First-principles data

1. SnMn2MgO6 (space group R3), 300 K: r²SCAN+U 100 × F_cubic/F_harmonic at classical thermal displacements 15, percent 4-phonon contribution to τ⁻¹ of heat-carrying phonons 4, percent of lattice heat conduction due to interband phonon tunneling 3
2. ordered GeTe0.5S0.5 (space group P21/m), 300 K: r2SCAN meta-GGA 100 × F_cubic/F_harmonic at classical thermal displacements 22, percent 4-phonon contribution to τ⁻¹ of heat-carrying phonons 17, percent of lattice heat conduction due to interband phonon tunneling 17
3. BaTbAgTe3 (space group Cmcm), at 300 K: r²SCAN+rVV10 100 × F_cubic/F_harmonic at classical thermal displacements 22, percent 4-phonon contribution to τ⁻¹ of heat-carrying phonons 12, percent of lattice heat conduction due to interband phonon tunneling 8
4. IrCoLaO6 (space group P312), 600 K: r²SCAN+U 100 × F_cubic/F_harmonic at classical thermal displacements 21, percent 4-phonon contribution to τ⁻¹ of heat-carrying phonons 11, percent of lattice heat conduction due to interband phonon tunneling 10
5. WMoTeSeS2 (space group P3m1), at 300 K: r²SCAN+rVV10 100 × F_cubic/F_harmonic at classical thermal displacements 12, percent 4-phonon contribution to τ⁻¹ of heat-carrying phonons 3, percent of lattice heat conduction due to interband phonon tunneling 0.00
6. pyrite-type PdSe2, 300 K: r2SCAN meta-GGA 100 × F_cubic/F_harmonic at classical thermal displacements 24, percent 4-phonon contribution to τ⁻¹ of heat-carrying phonons 8, percent of lattice heat conduction due to interband phonon tunneling 10
7. BaTiOF4 (space group Pbcm), at 300 K: r2SCAN meta-GGA 100 × F_cubic/F_harmonic at classical thermal displacements 18, percent 4-phonon contribution to τ⁻¹ of heat-carrying phonons 13, percent of lattice heat conduction due to interband phonon tunneling 23
8. Sn2ZrSe4 (space group Pbam), 300 K: r²SCAN+rVV10 100 × F_cubic/F_harmonic at classical thermal displacements 20, percent 4-phonon contribution to τ⁻¹ of heat-carrying phonons 13, percent of lattice heat conduction due to interband phonon tunneling 8